DFT results

Q: What does HSE give for tetragonal Sr4Hf2ZrTiO12 (space group P4/m) (remark: doubtful: it includes the strain energy of another functional's geometry)?
A: The mixing enthalpy with respect to P4/mbm Sr2HfZrO6 and P4/mbm Sr2HfTiO6 is 4.763 meV atom⁻¹.